First-principles data

When the reaction O-H* + Sn(iPr)(NMe2)3 → O-Sn(iPr)(NMe2)2* + HNMe2 (first ligand exchange) on α-cristobalite SiO2(101) with a single-silanol density of 4.9 nm⁻² (simulation cell of area 1.63 nm²) is calculated with rev-vdW-DF2//r2SCAN+rVV10 (remark: not checked against measurements; other bonds change too), the reaction energy from separated reactants to separated products is -1.48 eV, the pre-desorption reaction energy E_rxn (vs. separated reactants) is -2.05 eV and the ΔE_des (gaseous product) is 0.57 eV.